Simulation summary

PBE predicts that the (112̄0) Ni₂TiBaSb₂ surface (#160) (4.3 Å thick film) has a VBM depth below vacuum of 3.42 eV.
PBE gives AlIn₂PAs₂ (#8) a formation energy from the elements of -0.34 eV/atom.
optB86b-vdW predicts that ordered Ta₀.₅Nb₁.₅O₅ (#8) (remark: doubtful: it includes the strain energy of another functional's geometry) has a mixing energy relative to Ta₂O₅ and Nb₂O₅ in the Cmmm structure of -0.320 meV per atom.
LDA gives Cd₃ZnMg₂O₆ (#8) a CBM effective mass of 0.16 mₑ.
rev-vdW-DF2 predicts that the (010) PtSeTe surface (#8) (5.9 Å thick film) has an electronic density of states near the Fermi level (within about 0.2 eV) of 0.444 states/eV per atom.
LDA predicts that the (010) surface of AuCu3Sn4 (C2/m) (6.4 Å film) has an electronic density of states near the Fermi level (within about 0.2 eV) of 0.524 states/eV per atom.
MACE-MPA-0 (machine-learned potential) gives Al₂NiCo (#63) a lowest zone-center optical phonon frequency (negative if imaginary) of 130.5 cm⁻¹.
PBE predicts that the neutral nickel vacancy (V_{Ni}) in Al₂Ni (#139) (periodic cell with 27 atoms) has an electronic density of states near the Fermi level (within about 0.4 eV) of 0.288 states/eV per atom.
PBE+D3 gives B substituting for Si in La2Si3O9 (P63/m) (1 in 6) a net spin magnetic moment per cell of 1 Bohr magnetons and a maximum local spin moment of 0.393 Bohr magnetons.
vdW-DF2 gives neutral antisite iridium on the tungsten sublattice (Ir_{W}) in WIrO₅ (#38) (periodic cell with 28 atoms) an electronic density of states near the Fermi level (within about 0.4 eV) of 0.307 states/eV per atom.
MS2 gives neutral antisite tellurium on the tin sublattice (Te_{Sn}) in SnSb₂Te₄ (#166) (vs. pure elements, 28 atoms/cell) (remark: doubtful: it includes the strain energy of another functional's geometry) a formation enthalpy of 1.48 eV.
rev-vdW-DF2 gives ordered LiAl₀.₅Ga₀.₅I₄ (#121) a volume per atom of 34.8 Å³/atom.
r²SCAN+rVV10 predicts that a free-standing 2D crystal of rhombohedral WS₂ (1L) (remark: doubtful) has a hole effective mass (harmonic mean over directions) of 0.396 mₑ.
LDA gives AuCu3-type Sn₃Y (#221) (remark: doubtful) an electronic density of states near the Fermi level (within about 0.2 eV) of 0.458 states/eV per atom and a mean Fermi velocity ⟨vF⟩ of 7.683 10⁵ m/s.
revPBE predicts that TiO₂ (#154) (remark: doubtful: it includes the strain energy of another functional's geometry) has a formation energy from the elements of -2.94 eV/atom. Experimentally, TiO2 (phase not stated) has a formation enthalpy of -945.4 kJ/mol.
r²SCAN+rVV10 gives NbTi₂Hf₂C₄N (#44) an electronic density of states near the Fermi level (within about 0.4 eV) of 0.232 states/eV per atom.
r²SCAN gives the (111) surface of fluorite-type CoSi2 (Fm-3m) (18.4 Å film) an electronic density of states near the Fermi level (within about 0.2 eV) of 0.457 states/eV per atom.
PBE gives the (010) Al₄Cu₅Ir surface (#12) (6.0 Å thick film) a WF of 4.68 eV.
r²SCAN predicts that Al₃As₂Sb (#8) has a computed widest band gap in the vicinity of the Fermi level of 1.409 eV and a computed gap between the highest occupied and lowest unoccupied levels of 1.409 eV.
vdW-DF-cx gives a sheet of GeC (Imm2) (1 layer) a computed band-gap energy of 0.00 eV.
HSE06@PBE gives a free-standing 2D crystal of BO₂N (#25) (1L) a computed band-gap energy of 2.43 eV.
PBEsol predicts that the (101̄0) η-Zn₂Mg surface (13.4 Å thick film) has a surface energy of 0.91 J/m².
r²SCAN predicts that La substituting for Ba (site 2 of 2) in Ba3P4 (Cc) (1 in 12) has a cell parameter a of 6.106 Å, a b lattice parameter of 18.20 Å, a cell length c of 8.099 Å, a doped-site bond distance d_avg, averaged over the 8 nearest neighbours of 3.169 Å and a ΔV/V (per-atom volumes) of -2.002 %.
PBE predicts that the (010) o-HfO₂ surface (#29) (10.0 Å thick film) (remark: doubtful: it includes the strain energy of another functional's geometry) has a surface energy of 1.86 J/m².